Computed values

Within HSE06 with spin-orbit coupling where it matters, at 300 K, In6MoO12 in R-3 is found to have a density of states effective mass for electrons m_de with the HSE06 hybrid functional of 6.98 m_0.
Within HSE06 with spin-orbit coupling where it matters, at 300 K, GaAsO4 in C2221 is found to have a density of states effective mass for electrons m_de with the HSE06 hybrid functional of 0.47 m_0.
Within HSE06 with spin-orbit coupling where it matters, at 300 K, PbBi12O20 in I23 is found to have a density of states effective mass for electrons m_de with the HSE06 hybrid functional of 3.43 m_0.
InV3O9 in C2/c was studied in HSE06 with spin-orbit coupling where it matters, at 300 K, where its density of states effective mass for electrons m_de with the HSE06 hybrid functional equals 5.14 m_0.